First-principles data

DFT (r2SCAN) run on tetragonal O4SiZr (space group I41/amd, No. 141), vacancy–P complex (VSi–PSi), charge -3, Cs symmetry finished: mean separation of the defect's phosphorus atom from 4 neighbouring oxygen atoms = 1.535 angstrom, total magnetic moment (spin contribution) = 0 μB
harmonic transition-state theory on optB88-vdW//rev-vdW-DF2 run on *Si2H6 + *Cl → *SiH3SiH2 + *HCl on tetragonal MoSi2(112), Si-terminated, with 8.1 Cl/nm² preadsorbed, 1.24 nm² cell (remark: the same calculation in rev-vdW-DF2 missed its lab check on clean surfaces' barriers; the surface itself rearranges; the layer has a lower arrangement that the search missed; the barrier may be too high, as the path starts above the reactants' lowest state; the layer rearranges into a higher form than its reference, and a lower one may exist; may include a further rebuilding of the surface) finished: common logarithm of the rate constant of the forward reaction in s⁻¹ per site, at 200 °C and unit coverages = -9.5, common logarithm of the rate constant of the forward reaction in s⁻¹ per site, at 300 °C and unit coverages = -5.7, common logarithm of the rate constant of the forward reaction in s⁻¹ per site, at 400 °C and unit coverages = -3.0